DFT results

## MgHg2Se3 (space group Cc)
DFT-PBEsol results
lowest optical phonon at the zone centre (negative if imaginary): 19.76 cm⁻¹

## tetragonal Na2GeMoN4 (space group #82)
PET-OMat-S (machine-learned potential) results
elastic constant C44: 58.59 GPa
Poisson's ratio (Hill average): 0.266
longitudinal speed of sound in a polycrystal: 5.933 km/s
transverse speed of sound in a polycrystal: 3.350 km/s
elastic Debye temperature: 455.1 K

## tetragonal InB3P4 (space group #115)
GFN1-xTB (tight binding) results
volume: 15.0 Å³ per atom

## Sc3SbTe2 (space group C2/m), C2/m order
DFT-r2SCAN results
density: 5.519 g/cm³
mean distance to the nearest neighbour: 2.906 Å
lattice constant a: 7.214 Å
lattice constant b: 12.50 Å
lattice constant c: 7.241 Å
β of the conventional cell: 109.4 °